ordered Ga0.2Al0.8As [R3m], +3.6% biaxial (0001) strain at constant perpendicular cell length by PET-MAD-S 1.6 (machine-learned potential) → strain energy 29.41 meV atom⁻¹, average in-plane stress (tensile positive) 5.298 GPa
SnGeO3 [R32] by r²SCAN+rVV10 → average volume per atom 12.3 Å^3/atom
Ti [Im-3m] by DFT (PBE) → DOS within ~0.2 eV of EF 2.306 states/eV per atom, Fermi velocity averaged over the Fermi surface 2.955 10⁵ m/s
YSc2In2N5 [Immm], (001)-plane biaxial strain: -0.8% by DFT (PBE) → calculated minimum direct energy gap 1.043 eV
CoMnAs2 [Pmn21], at 8 GPa by DFT (PBE) → average volume per atom 13.1 Å^3/atom
ordered Cd0.5Zn0.5S [P3m1], uniaxial strain ε = -1% along [0001] by Stillinger-Weber (force field) → strain energy 0.787 meV atom⁻¹, σ_uniaxial (tensile > 0) -1.131 GPa
ZnSiN2 [R3m] by PBEsol+D3(BJ) → mh* (harmonic average over directions) 0.598 m0
ZnI2 [P42/nmc] by r²SCAN+D4 → calculated Eg 2.90 eV; vs observed: ZnI2 (I41/acd): band gap 4.75 eV
ordered Na0.25Cs0.75H [Pmmm] by PET-OMat-S (machine-learned potential) → average volume per atom 28.7 Å^3/atom
GdScO3 [P3m1] by DFT (PBEsol) (remark: doubtful) → electron band mass 2.23 m0
PdNi3GeSi3 [Pm], (100)-plane biaxial strain: +2% by DFT (r2SCAN) → DOS within ~0.2 eV of EF 0.293 states/eV per atom, strain energy 8.471 meV atom⁻¹, average in-plane stress (tensile positive) 4.933 GPa
Sr2ZrPbO6 [Fm-3m] by MACE-MPA-0 (machine-learned potential) (remark: without LO-TO splitting) → top zone-centre optical mode 764 cm⁻¹